Computed values

According to r2SCAN, SrCa2LaCo (space group P4/mmm) has an interband imaginary permittivity ε″ at 3 eV of 6.9 and an interband imaginary permittivity ε″ at 5 eV of 2.3. According to r2SCAN, CrNi8Ir2 (space group C2/m) has a D(EF) with spin-orbit interaction of 1.12 per eV per atom and an E_coh (SOC) of 4.78 eV atom⁻¹. At the r2SCAN level, Zr4C2SeS (space group P-6m2) shows a shear modulus G of 115 GPa, an E of 280 GPa, a Poisson's ratio (μ) of 0.22, a mass density of 6.49 g cm⁻³, an inverse volume compressibility of 166 GPa and a universal anisotropy factor AU of 0.08. According to r2SCAN, La6RhAu2C (space group P21/c) has an Au 5d PDOS per atom integrated over occupied states of 9.5, an occupied Au 5d band centre relative to EF of -4.91 eV, a C 2p PDOS per atom integrated over occupied states of 3.1 and an occupied C 2p band centre relative to EF of -1.80 eV. According to r2SCAN shifted to the HSE06 gap, Sr2Fe(CN)2 (space group Ibam) has a refractive index at 589 nm for light polarized along a of 4.01, a refractive index along the b axis at 589 nm of 2.93 and a refractive index for 589 nm light polarised parallel to the c-axis of 4.38. According to r2SCAN, Rh3As2 (space group P-4m2) has a reflectivity at 450 nm of 54 %, a reflectivity at 550 nm of 54 %, a reflectivity at 633 nm of 53 % and a reflectivity at 650 nm of 52 %. At the r2SCAN level, Ca2Pd2Zn (space group C2/c) shows a mean atoms-in-molecules (AIM) basin volume for Ca of 14.7 Å3, a mean atoms-in-molecules (AIM) basin volume for Pd of 27.9 Å3 and a mean atoms-in-molecules (AIM) basin volume for Zn of 21.4 Å3. At the r2SCAN level, Nb3Mn2Al3 (space group Immm) shows a DOS(EF) of 0.51 per eV per atom. At the r2SCAN level, MgNiP (space group P4/nmm) shows an unscreened Drude plasma frequency ħω_p of 4.12 eV, a minimum unscreened plasma energy over polarizations of 3.55 eV, a position of the lowest plasmon resonance of 18.52 eV, an αs (opaque sample) of 53 %, a luminous transmittance of a 10 nm thick film of 47 % and a hyperbolic spectral bandwidth Δ(ħω) of 0.00 eV. According to r2SCAN+rVV10, C7H8N2O2 (space group P-1) has an elastic constant C44 of 8.0 GPa, an elastic constant C55 of 6.7 GPa, an elastic constant C66 of 14.1 GPa, an elastic constant C14 of 2.6 GPa, an elastic constant C15 of -1.7 GPa and an elastic constant C16 of -5.6 GPa. According to r2SCAN, half-Heusler ZrNiBi has an interband imaginary permittivity ε″ at 3 eV of 18 and an interband imaginary permittivity ε″ at 5 eV of 14. At the r2SCAN+rVV10 level, BaZnGeSe4 (space group Ama2) shows a mh* along b of 0.98 m0, a hole effective mass along a of 1.1 m0 and a c-axis hole effective mass of 1.2 m0. According to r2SCAN, BaMgAl (space group Pnma) has an interband imaginary permittivity ε″ at 3 eV of 10 and an interband imaginary permittivity ε″ at 5 eV of 3.2. At the r2SCAN+U+rVV10 level, Tl5CoCl8 (space group I-4m2) shows a net spin moment of 0.00 μB/atom. According to r2SCAN+U+rVV10, NaScVBr6 (space group P-31c) has an electron density-of-states effective mass of 14 m0, an effective density of states in the conduction band at 300 K of 1.3e+21 cm⁻³, a gap to the next-higher conduction band in the same spin channel of 0.00 eV, a separation between the spin-up and spin-down conduction band minima of 0.02 eV, a hole effective mass mh* of 8.8 m0 and a hole DOS mass mdh of 11 m0. According to r2SCAN+rVV10, Ba2OSe (space group I-42d) has a convex hull distance ΔE_hull of 123 meV per atom, a cohesive energy of 4.99 eV atom⁻¹ and a mass density of 5.19 g cm⁻³. At the r2SCAN level, Gd5Pt3 (space group P63/mcm) shows a site-resolved magnetic moment (Pt) of -0.03 μ_B. At the r2SCAN+rVV10 level, LaY3Sb4 (space group Cmmm) shows a shear modulus G of 38.5 GPa, an E of 95.9 GPa, a Poisson's ratio (μ) of 0.25, a mass density of 6.00 g cm⁻³, an inverse volume compressibility of 63.2 GPa and a universal anisotropy factor AU of 1.2. According to r2SCAN, Hf3NbCo8 (space group R3m) has a first-neighbor distance r(Co–Co) of 2.42 Å, a distance between the nearest hafnium and cobalt atoms of 2.79 Å and a distance between the nearest niobium and cobalt atoms of 2.79 Å. According to r2SCAN, LuCuGa2 (space group Cmcm) has a real permittivity ε′ at 633 nm of 2.7 and an ε″(633 nm) of 27. According to r2SCAN+rVV10, La3FeSb (space group Pm-3m) has a distance between the nearest lanthanum and iron atoms of 2.60 Å and a distance between the nearest lanthanum and antimony atoms of 3.67 Å. At the r2SCAN+rVV10 level, C12H8MnN2Se3Sn (space group P-1) shows a N 2p PDOS per atom integrated over occupied states of 3.3, an occupied N 2p band center relative to the valence band maximum of -5.54 eV, a H 1s PDOS per atom integrated over occupied states of 0.6, an occupied H 1s band center relative to the valence band maximum of -6.98 eV, a Mn 3d PDOS per atom integrated over occupied states of 5.3 and an occupied Mn 3d band center relative to the valence band maximum of -2.57 eV. At the r2SCAN+U shifted to the HSE06 gap level, CdV2O(PO4)2 (space group Pnma) shows a refractive index at 589 nm for light polarized along a of 1.90, a refractive index along the b axis at 589 nm of 1.99 and a refractive index for 589 nm light polarised parallel to the c-axis of 1.86. At the r2SCAN level, ScMgRh (space group I4mm) shows an interband imaginary permittivity ε″ at 0.5 eV of 91, an interband imaginary permittivity ε″ at 0.75 eV of 64, an interband imaginary permittivity ε″ at 1 eV of 47, an interband imaginary permittivity ε″ at 1.25 eV of 27, an interband imaginary permittivity ε″ at 1.5 eV of 18 and an interband imaginary permittivity ε″ at 2 eV of 13.